Simulation summary

crystal, system, theory, remark, transition level above valence band of amorphous InGa3Zn2O8 (+1/0) [eV], transition level above valence band of amorphous InGa3Zn2O8 (0/-1) [eV]
Ga vacancy close to the interface between an amorphous Al2O3 layer and the amorphous InGa3Zn2O8 beneath it, 2.2 Å into the a-InGa3Zn2O8 from interface 1, TASK, one site in one model; the glass itself may hold the carrier; includes a wider rearrangement of the stack; the same calculation in HSE06 missed its lab check, 0.41, 0.51